Simulation summary

PBEsol predicts that the polar Pca2₁ phase of Hf0.5Zr0.5O2 with 3.12 cat.% Ca and compensating vacancies on 1.56% of O sites ((001) film at -1% biaxial strain, one quasi-random Zr16Hf15CaO63 cell, uniform polarization reversal with the polar and spacer layers swapping roles) (remark: the same calculation in r2SCAN+rVV10 missed its lab check; real films switch at far lower fields) has an intrinsic coercive field from the path's steepest slope (forward) of 10.4 MV/cm and an intrinsic coercive field from the path's steepest slope (backward) of 9.4 MV/cm.
CCSD(T)//ωB97X-D3(BJ) gives O atom elimination from WO2Cl upon gas-phase electron capture to leave the WOCl⁻ anion (remark: not checked against measurements; some of this molecule's thresholds have a large triples correction; a ground state's spin is unsure) a thermochemical threshold energy at 0 K of 5.22 eV.
r2SCAN molecular dynamics gives one impact of a neutral 50 eV Ar atom on (100) face of Si0.5Ge0.5 with a dimer reconstruction of 2×1 periodicity and one chemisorbed chlorine per dimer atom (incident along the normal, aimed at a point 0.1 Å from the middle of the widest gap between the top atoms, on a line that passes 1.85 Å from Ge 1.2 Å below the top and 0.23 Å from Ge 2.5 Å below the top, slab at 0 K) (remark: the slab is thin for this impact; one trajectory, not a mean) a kinetic energy of the atoms that stay (at the run's end, after 262 fs) of 5.01 eV, a gain in potential energy (at the run's end, after 262 fs) of 12.08 eV and an energy carried off by the damping that stands for the surrounding solid (at the run's end, after 262 fs) of 29.67 eV.
transition-state theory on CCSD(T)//PBE0-D3(BJ) predicts that the gas-phase reaction GaMe2(iPr) → GaHMe2 + propene (remark: not checked against measurements) has a log10 of the high-pressure rate constant in s⁻¹ (200 °C) of -4.1, a log10 of the high-pressure rate constant in s⁻¹ (300 °C) of -1.2 and a log10 of the high-pressure rate constant in s⁻¹ (400 °C) of 0.9.
r2SCAN gives a Ga atom (neighbours O at 1.85, 1.92, 1.93, 1.95 and 1.97 Å; nearest metal Ga at 2.84 Å; 5.08 Å from the defect) at an O vacancy (charge +1; the missing O was bonded to 4 Ga; nearest metals Ga at 1.8 Å, Ga at 2.2 Å, Ga at 2.2 Å, Ga at 2.3 Å and Ga at 3.4 Å) in amorphous Ga2O3 (a-Ga2O3) (remark: a learned potential made the glass; this form is never the stable one in HSE06) a net s spin on the atom (in its PAW sphere) of 0.003 electrons, a net p spin on the atom (in its PAW sphere) of 0.003 electrons and a net d spin on the atom (in its PAW sphere) of 0.001 electrons.
r2SCAN+rVV10 gives ZnEt2 adsorbed on hydroxylated monoclinic HfO2(-111), with 2.3 terminal OH, 2.3 bridging OH and 2.3 H2O per nm² (coverage 0.76 per nm², intact) a shortest bond from adsorbate Zn to surface O of 2.19 Å and a largest change in Zn-C bond length on adsorption of 0.055 Å.
r2SCAN predicts that Ge substituting for W at the unstable stacking fault for 1/2[1-11] slip on (110) in cubic W (space group Im-3m) has a Bader charge of Ge (on the site nearest the fault plane) of -0.48 e, a distance from Ge to its nearest atom (on the site nearest the fault plane) of 2.718 Å, a Bader charge of Ge (far from the fault) of -0.43 e, a distance from Ge to its nearest atom (far from the fault) of 2.765 Å and a relaxation volume (far from the fault) of -1.5 Å³.
ωB97M-V//r2SCAN+rVV10 gives BuPO3H2 adsorbed on bare α-MoO3(010) (coverage 0.77 per nm², intact) (remark: not checked against measurements) an adsorption energy (negative if bound) of -0.85 eV.
HSE06 + Boltzmann transport with a constant relaxation time gives B2 AuZn (r2SCAN structure) (remark: the same calculation in r2SCAN missed its lab check on Hall coefficients for a constant mean free path; the lattice has imaginary phonons at 295 K in one or more functionals) an ordinary weak-field Hall coefficient at 295 K (negative if electron-like) of 0.147 ×10⁻¹⁰ m³/C.
RPBE//rev-vdW-DF2 gives the reaction NiCp2(g) + SiH3CH3(g) → NiSi(s) + 2 CpH(g) + 1/2 C2H4(g) + H2(g) (remark: this method missed its lab check, putting depositions too far uphill) an electronic reaction energy of -1.00 eV, a reaction free energy with each gas at 1 bar (200 °C) of -1.87 eV, a reaction free energy with each gas at 1 bar (300 °C) of -2.05 eV and a reaction free energy with each gas at 1 bar (400 °C) of -2.22 eV.
rev-vdW-DF2//r2SCAN+rVV10 gives AlMe2Cl adsorbed on fluorinated monoclinic ZrO2(001), with 7.5 bridging F per nm² (coverage 0.93 per nm², intact) (remark: not checked against measurements; counts from the monomer, though the vapour can be largely dimers) an adsorption energy (negative if bound) of -1.73 eV.
rev-vdW-DF2 gives SiCl2OC(CH3)(CHC(CH3)(O))_ad → SiClOC(CH3)(CHC(CH3)(O))_ad + Cl_ad on RuSi(110) (CsCl prototype, Ru/Si termination) (remark: this method missed its lab check; the saddle has no imaginary mode on a rigid slab) an activation barrier from the adsorbed reactant of 0.64 eV.
PBEsol ΔSCF on r2SCAN+rVV10 geometries gives an F atom (bonded to C; one of 6 alike) of intact adsorbed hexafluoroacetylacetone (enol) on bare, distorted (100) surface of cubic TaN (coverage 0.65 per nm²) (remark: not checked against measurements; the thin slab distorts; the surface is metastable, as it has a lower form; the slab is probably too thin, so it may be 0.4 eV off) a core-level F 1s binding-energy shift (relative to F bonded to C in gaseous Hhfac, 1.34 Å from its heavy neighbour, after adding the adsorbate-free surface's work function) of -2.78 eV.
scalar-relativistic Hartree-Fock gives a pair of neutral Y and Te atoms in vacuum (lowest electronic state found, relative to the separate atoms) (remark: not checked against measurements) an interaction energy (0.35 Å apart) of 8085.5 eV, an interaction energy (0.4 Å apart) of 5556.9 eV, an interaction energy (0.45 Å apart) of 3965.7 eV, an interaction energy (0.5 Å apart) of 2936.5 eV, an interaction energy (0.6 Å apart) of 1711.7 eV and an interaction energy (0.7 Å apart) of 1020.7 eV.
transition-state theory on rev-vdW-DF2//r2SCAN+rVV10 predicts that the reaction Ru(tmm)(CO)3 → Ru(tmm)(CO)2* + CO* (Ru(tmm)(CO)3 = tricarbonyl(trimethylenemethane)ruthenium) at a full inhibitor layer of 2,2,6,6-tetramethyl-3,5-heptanedione (enol) (bound by Hthd → C11H19O2* + ½ H2; 1.9 per nm²), less one molecule per cell, on clean (0001) surface of ruthenium (1.57 nm² cell, gas at 10 Pa) (remark: not checked against measurements; the inhibitors move aside, over an unknown barrier; with estimated vibrations) has a log10 of the reverse rate constant in s⁻¹ (250 °C) of 9.7 and a log10 of the reaction probability per collision (250 °C) of 0.0.
ωB97M-V//ωB97X-D3(BJ) gives the gas-phase dissociation RhH(CO)2⁺ → RhH(CO)⁺ + CO (remark: not checked against measurements) a dissociation energy at 0 K of 1.64 eV.
LC-ωPBE-D3(BJ)/SMD//B3LYP-D4 predicts that the reaction SiH2(SiH3)-SiH3 + H3PO4 (Si-Si cleavage, aqueous, Si cluster model) (3 further explicit waters, etchant at 1 mol/L, direct path with no adduct) (remark: this method missed its lab check) has a Gibbs energy barrier at 25 °C (largest rise from the reactants or any minimum reached first) of 142.8 kJ/mol and a log10 of the Eyring rate per bond in s⁻¹ (25 °C, 1 mol/L of etchant) of -12.2.
r2SCAN predicts that an O atom (bonded to 2 Ga and 2 Zn; 2.77 Å from the defect) at interstitial H (charge -1; as H on metal; nearest metals Zn at 1.6 Å, Ga at 2.2 Å, Zn at 2.7 Å, Ga at 2.9 Å and In at 3.0 Å) in amorphous indium gallium zinc oxide with an atomic ratio of In:Ga:Zn = 1:3:2 (remark: such values missed their lab check; a learned potential made the glass; usually not the lowest form at this charge) has a quadrupole coupling C_Q of ¹⁷O of 2.80 MHz and a field-gradient asymmetry η of 0.10.
transition-state theory on rev-vdW-DF2//r2SCAN+rVV10 (no better than guessing on published processes) predicts that the initial uptake of (cyclopentadienyl)tris(dimethylamido)hafnium after the inhibitor butyl(dimethylamino)dimethylsilane (100 Pa; a full layer wherever it stays) on clean Cu(111) compared with amorphous SiO2 with an OH density of 4.1 nm⁻² (precursor at 10 Pa) (remark: this method missed its lab check on sticking probabilities; first steps on ideal surfaces, not a film's selectivity; one patch of a glass that a learned potential made; the slab has a lower form; this approach missed its lab check on selectivity; uptake on Cu(111) is rough; uptake on SiO2 is rough) has a log10 of the uptake rate on Cu(111) over that on SiO2 (150 °C) of 12.5, a log10 of the uptake rate on Cu(111) over that on SiO2 (250 °C) of 10.4 and a log10 of the uptake rate on Cu(111) over that on SiO2 (350 °C) of 8.9.
transition-state theory on HSE06-D3(BJ)//r2SCAN+rVV10 gives the reaction Mo(PhEt)(PhEt·H)* + H2 → MoH(PhEt)(PhEt·H)* + H* (with that H on an atom that held the fragment) on amorphous SiO2 with 4.1 OH per nm², carrying the product of O-H* + Mo(PhEt)2 → O-Mo(PhEt)(PhEt·H)* (1.45 nm² cell, gas at 10 Pa) (remark: not checked against measurements; a lower path may exist; a structure isn't fully relaxed; one patch of a glass that a learned potential made; the precursor's own reaction is doubtful; the saddle covers only part of the step; the slab has a lower form) a Arrhenius activation energy of the reaction from the adsorbed state (250 °C) of 1.04 eV, a log10 of the rate constant of the reaction from the adsorbed state in s⁻¹ (250 °C) of 1.3 and a log10 of the forward rate per site in s⁻¹, ignoring the reverse reaction (250 °C) of -6.3.
PBE0-D3(BJ) gives the gas-phase reaction Mg(OtBu)2 + NH3 → Mg(NH2)(OtBu) + tBuOH a magnitude of the transition state's imaginary frequency of 529 cm-1, a N-H distance in the transition state (breaking bond) of 1.467 Å, a Mg-O distance in the transition state (breaking bond) of 1.975 Å, a O-H distance in the transition state (forming bond) of 1.108 Å and a Mg-N distance in the transition state (forming bond) of 2.016 Å.
scalar-relativistic r2SCAN gives a pair of neutral Mn and Kr atoms in vacuum (lowest electronic state found, the interaction energy over the bare nuclei's repulsion) (remark: not checked against measurements) a screening function (2 Å apart) of 0.000419, a screening function (2.2 Å apart) of 0.000251, a screening function (2.4 Å apart) of 0.000161, a screening function (2.6 Å apart) of 0.000109, a screening function (2.8 Å apart) of 7.6e-05 and a screening function (3 Å apart) of 5.26e-05.
LAK on r2SCAN geometries gives InAs (F-43m) with Sn replacing 3.7% of the In atoms (6.6×10²⁰ cm⁻³) (periodic array of neutral dopants, at the undoped r2SCAN+rVV10 lattice, no spin-orbit coupling) (remark: not checked against measurements) a calculated band gap of the undoped host of 0.587 eV.
LDA on r2SCAN+rVV10 geometries gives a (110) slab in vacuum with 3 cation layers cleaved from bulk rock-salt MgO (space group Fm-3m) (bare) (remark: not checked against measurements) a surface energy (mean of both faces) of 2.67 J/m2, an energy relative to the bulk rock salt (Fm-3m) phase of 1379.2 meV per cation and a magnitude of the difference between its faces' vacuum levels of 0.00 eV.